DFT results

Zn$_2$GaAl (C2/m, monoclinic), external pressure of 4 GPa by r2SCAN → density of states within about 0.2 eV of the Fermi energy 0.277 states/eV per atom, ⟨v$_F$⟩ 14.42 10⁵ m/s